Calculations on a (110)-oriented surface of Ca3Ni4Ga4 in I-43m, cubic (no spin) with r²SCAN yield a γ_surf of 1.3 J/m2.